Computed values

## rhombohedral Cs5CuSb2 [R-3m, No. 166]
DFT-r2SCAN results
static ε_r: 14.0

## monoclinic Ga3GeCN3 [Pm, No. 6]
r²SCAN+D3(BJ)-ATM results
static ε_r: 10.2

## CsGaF4 [P4/mmm]
DFT-r2SCAN results
static ε_r: 7.8

## monoclinic Sr2La2O2S3 [C2/m, No. 12]
DFT-PBEsol results
static ε_r: 12.9

## CaIn2S3O [Cm]
DFT-PBEsol results
static ε_r: 15.5

## Mg3Zn2S3Se2 [R3m], at 1 GPa
DFT-PBEsol results
static ε_r: 7.9

## rutile MgF2
DFT-PBEsol results
static ε_r: 5.4
experiment: static permittivity 5 (bulk value)

## rhombohedral LiScPb2O6 [R3, No. 146], uniaxial strain ε = +1.6% along [11-20]
DFT-r2SCAN results
static ε_r: 18.2

## trigonal LaScCN2O2 [P3m1, No. 156]
DFT-PBEsol results
static ε_r: 19.7

## tetragonal Cu6TaVTe8 [P-4m2, No. 115]
DFT-PBEsol results
remark: doubtful
static ε_r: 11.9

## rhombohedral Ga2Al3As4P [R3m, No. 160]
DFT-PBEsol results
remark: doubtful
static ε_r: 12.8

## monoclinic KAuICl [Cm, No. 8]
DFT-r2SCAN results
static ε_r: 3.8